{"formula": "Cr1 Ta2 Te6", "sg": "C2/m", "xc": "r2SCAN+rVV10", "formation energy [eV per atom]": -0.38}
{"formula": "S2 Se1 Sn2 Te1", "sg": "Cm", "xc": "rev-vdW-DF2", "formation energy [eV per atom]": -0.31}
{"formula": "C4 Hf5 N1", "sg": "Immm", "xc": "r2SCAN+D3(BJ)-ATM", "formation energy [eV per atom]": -1.37}
{"formula": "Ta2WMo5", "sg": "I4/mmm", "xc": "HSE06", "formation energy [eV per atom]": -0.15}
{"formula": "Cu3 Mg1 S3 Te1", "sg": "P3m1", "xc": "PET-OMat-S (machine-learned potential)", "formation energy [eV per atom]": -0.41}
{"formula": "Mg1 Pb1 Se3 Zn1", "sg": "P3m1", "xc": "PBEsol", "formation energy [eV per atom]": -0.67}
{"formula": "Mo1 Nb2 Se4 Te2", "sg": "P3m1", "xc": "r2SCAN+rVV10", "formation energy [eV per atom]": -0.75}
{"formula": "WNi3", "sg": "Pmmn", "xc": "RPA@r2SCAN", "formation energy [eV per atom]": -0.06}
{"formula": "ordered MoSe1.5Te0.5", "sg": "P3m1", "xc": "PET-OMat-S (machine-learned potential)", "remark": "doubtful: it includes the strain energy of another functional's geometry", "formation energy [eV per atom]": -0.55}
{"formula": "FeSi-type CrSi", "xc": "r2SCAN", "formation energy [eV per atom]": -0.10, "experiment": "formation enthalpy -13.1 kcal/mol (298 K)"}
{"formula": "ordered Ti0.75Zr0.25C", "sg": "Cmmm", "xc": "HSE06", "remark": "doubtful: it includes the strain energy of another functional's geometry", "formation energy [eV per atom]": -0.95}
{"formula": "Co1 Rh1 Zr2", "sg": "R-3m", "xc": "HSE06", "formation energy [eV per atom]": -0.72}
{"formula": "Hf1 Mo1 Se6 Sn1", "sg": "P3m1", "xc": "r2SCAN+rVV10", "formation energy [eV per atom]": -0.75}
{"formula": "Ca1 Pd1 Si1", "sg": "P21/c", "xc": "MACE-MPA-0 (machine-learned potential)", "formation energy [eV per atom]": -0.80}
{"formula": "Cr2 Pd3 Pt5", "sg": "Pm", "case": "spins ferromagnetic", "xc": "vdW-DF2", "remark": "doubtful: it includes the strain energy of another functional's geometry", "formation energy [eV per atom]": -0.03}
{"formula": "Pb2 S2 Sn1 Te1", "sg": "P3m1", "xc": "PBEsol", "formation energy [eV per atom]": -0.45}
{"formula": "Ba2 In7 Li1", "sg": "P-4m2", "xc": "PBEsol", "formation energy [eV per atom]": -0.41}
{"formula": "V4Mn5O12", "sg": "C2/c", "xc": "r2SCAN+rVV10", "formation energy [eV per atom]": -2.38}
{"formula": "Cu1 Fe1 Ge1", "sg": "Cmcm", "xc": "GAM", "remark": "doubtful: it includes the strain energy of another functional's geometry", "formation energy [eV per atom]": 0.00}
{"formula": "Bi2 La1 Li2 Na1", "sg": "P-3m1", "xc": "r2SCAN", "formation energy [eV per atom]": -0.87}
{"formula": "Ba2SrMoO6", "sg": "Fm-3m", "xc": "MS-PBEl", "formation energy [eV per atom]": -2.56}
{"formula": "Cu3 Li1", "sg": "Pm-3m", "xc": "LDA", "formation energy [eV per atom]": -0.01}
{"formula": "C2H6Zn", "sg": "P21/c", "xc": "r2SCAN-L", "remark": "doubtful: it includes the strain energy of another functional's geometry", "formation energy [eV per atom]": -0.12}
{"formula": "Ga1 V1 Zn1", "sg": "P63/mmc", "xc": "r2SCAN", "formation energy [eV per atom]": -0.11}